DFT results

We ran PBEsol on Si3C in P3m1 and found that its density of electronic states g(E) within roughly 0.4 eV on either side of the Fermi level is 0.189 states/eV per atom.
We ran PBEsol on Pb_{Sn} in hexagonal SiSn in P-6m2 (dopant: Pb, 12.5%) and found that its calculated ε(lowest unoccupied) − ε(highest occupied) is 0.000 eV.
When hexagonal BaSrTi2Te6 in P-6m2 is calculated with MACE-MPA-0 (machine-learned potential), the E_form is -1.0 eV/atom.
We ran r2SCAN on the (1 0 0) surface of tetragonal gallium(III) antimonide in I-4m2 (film thickness 10.9 Å) and found that its density of electronic states g(E) within roughly 0.2 eV on either side of the Fermi level is 0.333 states/eV per atom.
When gamma′-AlNi3 is calculated with PBEsol (remark: doubtful), the magnetic moment is 0.2 μ_B/atom. Experiment gives it a saturation moment per atom of 0.0575 μB (L12).
When Sb_{Mg} (next to 1 S and 3 Te) in trigonal Mg3S2Te in P3m1 (on 1 of 12 sublattice sites) is calculated with RPBE+D3 (remark: doubtful: it includes the strain energy of another functional's geometry), the energy of substitution is 3.3 eV.
When the (1 1 0) surface of L10 NiFe in P4/mmm (film thickness 5.2 Å) is calculated with PBEsol (remark: doubtful), the spin polarisation of the electronic states near the Fermi level is -58.88 %.
When Zn substituting for Li in LiSrTiH6 in F-43m (1 in 4) is calculated with r2SCAN+rVV10, the total spin magnetic moment of the cell is 5 μB and the maximum spin magnetic moment on a single atom is 0.669 μB.